Formula	Space group	System	Theory	Remark	Result	measured
Cs4CdAsP	R3m	(11-20) surface, 12.4 Å film	HSE06@PBE	-	theoretical smallest direct gap 1.030 eV	-
disilicon carbide	Fd-3m, No. 227	(001) surface plane, 8.1 Å film	GGA-PBEsol	-	work function 4.0 eV	-
yttrium oxyselenide	P-3m1, No. 164	-	GGA-PBE	-	lattice constant a 3.845 Å; lattice constant c 6.835 Å; density 5.480 g/cm³; mean distance to the nearest neighbour 2.426 Å; shortest distance between two atoms 2.287 Å	-
rhombohedral double perovskite Ba2BiTaO6	-	silver substituting for barium, 1 in 6	GGA-PBEsol	doubtful: the moment doesn't fit the electron count, so bands are partly filled on this k-mesh	net spin moment of the cell 0.578 μB; largest spin moment on one atom 0.046 μB	-
tungsten phosphide	I41md, No. 109	-	GGA-PBEsol	-	density of states within about 0.2 eV of the Fermi level 0.529 states/eV per atom; mean Fermi velocity 4.828 10⁵ m/s	-
ordered Ga0.5Al0.5Sb	Cm, No. 8	(010) surface plane, 11.2 Å film	GGA-PBE	-	work function 4.3 eV	-
Na2Ag3Cl5	C2/m, No. 12	(010) surface plane, 5.9 Å film	PBE+D3	doubtful: it includes the strain energy of another functional's geometry	surface energy 0.6 J/m2	-
PdAg3	P-6m2, No. 187	(11-20) surface plane, 8.4 Å film	r²SCAN	-	mean distance to the nearest neighbour 2.756 Å; distance between the film's outermost nuclei 7.041 Å; shortest distance between two atoms 2.649 Å	-
ordered K0.5Li0.5BiAlTaO6	I4mm, No. 107	-	MACE-MPA-0+D3(BJ) (machine-learned potential)	-	highest zone-centre vibration of the computed cell 974.8 cm⁻¹	-
CoNiGeSi	P21, No. 4	(100) surface plane, 13.5 Å film	r²SCAN	doubtful: it includes the strain energy of another functional's geometry	surface energy 1.2 J/m2	-
beta-Ga2O3	C2/m	-	HSE06@PBE	-	theoretical smallest direct gap 4.312 eV	smallest direct gap 4.9 eV (β, ARPES)
LuScGe2O7	C2, No. 5	-	GGA-PBEsol	-	mean distance from Ge to its 4 nearest neighbours 1.760 Å	-
GaAlNAs	P3m1, No. 156	(11-20) surface plane, 3.6 Å film	GGA-PBE	-	ionization energy 5.3 eV	-
WHfTiVO8	P2, No. 3	-	SevenNet-l3i5 (machine-learned potential)	doubtful: the cell and its end members may not have kept one structure	energy of mixing from WTi2VO8 and WHf2VO8 in the C222 structure 2.790 meV/atom	-
SnSi2O6	C2, No. 5	nitrogen substituting for oxygen (site 2 of 3), 1 in 24	r²SCANh	doubtful	theoretical widest gap near the Fermi level 2.307 eV	-
ordered GaTe0.5Se0.25S0.25	P3m1, No. 156	germanium substituting for gallium (site 1 of 4), 1 in 16	PBEsol+D3(BJ)	doubtful: the moment doesn't fit the electron count, so bands are partly filled on this k-mesh	net spin moment of the cell 0.557 μB; largest spin moment on one atom 0.104 μB	-
Li3GaAl2O6	C2/m	(100) surface, 8.7 Å film	revPBE	doubtful: it includes the strain energy of another functional's geometry	surface energy 1.9 J/m2	-
ordered Cd0.5Zn0.5Te	P3m1, No. 156	(11-20) surface plane, 9.0 Å film	HSEsol	-	ionization energy 6.0 eV	-
Na2MnZnSb2	P-4m2, No. 115	-	GGA-PBE	-	largest spin moment on one atom 3.800 μB	-
L10 NiFe	P4/mmm, No. 123	(110) surface plane, 7.0 Å film	GGA-PBEsol	-	work function 4.7 eV	-
delafossite InCuO2	R-3m, No. 166	-	HSE06+D3(BJ)	-	theoretical smallest direct gap 2.469 eV	-
ordered Ba0.5Sr0.5O	P4/mmm, No. 123	-	r²SCAN	-	theoretical band gap 2.6 eV	-
ordered In0.5Ga0.5P0.5As0.5	Pmm2, No. 25	-	GGA-PBE	-	lattice constant a 4.109 Å; lattice constant b 4.136 Å; lattice constant c 5.885 Å	-
Pt2Al3	P-3m1	neutral Al vacancy (11-fold site), under -0.8% of biaxial strain in the (0001) plane, 45-atom cell, Al-rich	GGA-PBEsol	-	formation energy 2.8 eV	-
La2SSe2	P-6m2, No. 187	(11-20) surface plane, 4.6 Å film	GGA-PBE	-	ionization energy 4.6 eV	-
hafnium silicate	Cmmm, No. 65	-	GGA-PBEsol	-	mean electron effective mass 0.52 m_e	-
niningerite (magnesium sulfide)	-	arsenic substituting for sulfur, 3.7% As	PBEsol+D3	-	theoretical widest gap near the Fermi level 1.913 eV; theoretical gap between filled and empty levels 0.000 eV	-
ZrPtSi2	Pmn21, No. 31	arsenic substituting for silicon (next to 4 Pt, 3 Si and 3 Zr), 25% As	GGA-PBE	-	density of states within about 0.4 eV of the Fermi level 0.486 states/eV per atom	-
ordered Sn0.125Ge0.875Se0.625Te0.375	Pm, No. 6	-	rSCAN	-	theoretical band gap 0.5 eV	-
WAsBr	P63mc, No. 186	-	optB88-vdW	-	hole mass (harmonic mean over directions) 1.434 m_e	-
Cd2SeTe	P3m1	(11-20) surface, 6.8 Å film	GGA-PBE	-	mean distance to the nearest neighbour 2.674 Å; distance between the film's outermost nuclei 5.057 Å; shortest distance between two atoms 2.599 Å	-
ordered WS0.25Se1.75	Pm, No. 6	-	LDA	-	theoretical widest gap near the Fermi level 0.910 eV; theoretical gap between filled and empty levels 0.910 eV	-